Formula	Symmetry	Case	Functional	Remark	Result
ZrPdAs	P6_3/mmc, hexagonal	Zn-on-Pd substitution (ZnPd), 1 out of 12	HSE	-	calculated occupied-unoccupied gap 0.000 eV
gahnite (zinc aluminate)	-	-	optB86b-vdW	-	calculated maximum bandgap in the neighbourhood of the Fermi energy 4.166 eV; calculated occupied-unoccupied gap 4.166 eV
CuAlSTe	Cc	-	RS-DDH	-	calculated Eg 2.3 eV
V8Mo	I4/mmm, tetragonal	-	HSE	doubtful: it includes the strain energy of another functional's geometry	formation enthalpy 0.0 eV/atom
Si3GeC2	Cmc2_1, orthorhombic	-	r²SCAN	-	electron band mass 0.31 m_e
W2Mo2S2Te5Se	Cm, monoclinic	-	PET-OMat-S+D3(BJ) (machine-learned potential)	-	cell volume per atom 22 Å³ per atom
Nb2Sn	I4/mmm, tetragonal	(001) surface, film thickness 13.6 Å	GGA-PBEsol	-	DOS within ~0.2 eV of EF 0.977 states/eV per atom
CrMnRuSb	F-43m, cubic	(110) surface, film thickness 6.5 Å	HSE	-	magnetic moment per atom 2.0 μB/atom
V2FeIr9	P4/mmm	neutral Ir vacancy (site 2 of 4), 48-atom cell	r²SCAN	not the ground state	DOS within ~0.4 eV of EF 0.691 states/eV per atom; spin polarization around the Fermi energy 10.66 %; max. atomic spin moment ms 3.332 μB
Pt7Sn	Fm-3m, cubic	In-on-Sn substitution (InSn), 1 out of 4	r²SCAN	-	DOS within ~0.4 eV of EF 0.964 states/eV per atom
MoIr2Al8	Immm, orthorhombic	neutral Al-on-Ir antisite defect (AlIr), 44-atom simulation cell	r²SCAN	-	mean radial displacement of the defect's first coordination shell (positive outward) 0.084 Å; largest displacement of a host atom 0.115 Å
Y4PdZn2Al	R-3m, rhombohedral	(10-10) surface, film thickness 7.2 Å	HSE	-	work function φ 3.2 eV
In5N2PAs2	R3m, rhombohedral	-	r²SCAN	-	lattice parameter a 3.960 Å; lattice constant c 49.35 Å; density 5.819 g/cm^3; average nearest-neighbor distance 2.366 Å; separation of the closest pair of atoms 2.161 Å
RuNi5	Pmmn, orthorhombic	(010) surface, film thickness 7.5 Å	HISS	doubtful: it includes the strain energy of another functional's geometry	surface energy γ 1.7 J m-2
PdAg5	Cmmm, orthorhombic	(100) surface, film thickness 8.1 Å	PET-OMat-S (machine-learned potential)	-	surface energy γ 0.9 J m-2
TaIr	Pmma, orthorhombic	Ti-on-Ir substitution (TiIr) (site 1 of 2), 1 out of 12	r²SCAN	-	DOS within ~0.4 eV of EF 0.751 states/eV per atom